First-principles data

Crystal & Symmetry & Case & Method & Remark & Result \\
\hline
RbScS2 & - & (11-20) film, about 10 Å thick, with Na for the outermost Rb & HISS & - & VBM depth below vacuum 5.73 eV \\
Al$_4$CuNi$_3$ & Im-3m, no. 229 & zinc substitutional on aluminum, 1-in-16 replacement & hybrid DFT (HSE06) & - & electronic DOS in a window of about ±0.4 eV centered on the Fermi energy 0.268 states/eV per atom \\
GaPdF$_6$ & P-1, no. 2 & - & DFT (r2SCAN) & - & electronic DOS in a window of about ±0.2 eV centered on the Fermi energy 0.603 states/eV per atom \\
PdIr$_2$Ti$_3$ & P4/mmm, no. 123 & neutral titanium on the palladium site, calculated in a cell of 24 atoms & DFT (r2SCAN) & - & electronic DOS in a window of about ±0.4 eV centered on the Fermi energy 1.016 states/eV per atom \\
TaHf$_2$S$_4$Se$_2$ & P-3m1, no. 164 & antimony substitutional on sulfur (site 2 of 2), 1-in-16 replacement & TM & doubtful: it includes the strain energy of another functional's geometry & energy of substitution 3.06 eV \\
La2Cu2GeSn & P-6m2 & neutral Ge-on-Sn antisite, 24-atom cell & hybrid DFT (HSE06) & - & electronic DOS in a window of about ±0.4 eV centered on the Fermi energy 0.260 states/eV per atom \\
Ga$_2$NiCo$_2$IrFe$_2$ & P-4m2, no. 115 & neutral iridium vacancy, 32-atom cell, chemical potentials of the pure elements & BEEF-vdW & doubtful: it includes the strain energy of another functional's geometry & E$_f$ 1.10 eV \\
MgRuO4 & - & (001) film, about 8 Å thick ({101} on the underlying tetragonal axes) & DFT (r2SCAN) & - & E$_{vac}$ − E$_F$ 5.66 eV \\
Cd$_5$S$_3$Se$_2$ & Imm2, no. 44 & neutral selenium vacancy, calculated in a cell of 30 atoms & hybrid DFT (HSE06) & - & average outward breathing displacement of the defect's nearest neighbours -0.304 Å; maximum host-atom displacement 0.609 Å \\
Rb2NaZrOF5 & I4mm & - & hybrid DFT (HSE06) & - & theoretical minimum direct energy gap 6.897 eV \\
Nd$_2$LiO$_3$H(010) surface & Immm, no. 71 & film thickness 3.6 Å & DFT (r2SCAN) & - & total magnetic moment per atom 0.86 μB/atom \\
Ru2Al3 & I4/mmm & Pt substituting for Ru, 1 in 10 & BLYP & - & electronic DOS in a window of about ±0.4 eV centered on the Fermi energy 0.240 states/eV per atom \\